r2SCAN-L predicts that a substitutional Zr impurity at the Ca site (Zr_Ca) in orthorhombic CaPd2Sb (#62) (1 of 8 replaced) has a density of states within about 0.4 eV of the Fermi level of 0.344 states/eV per atom.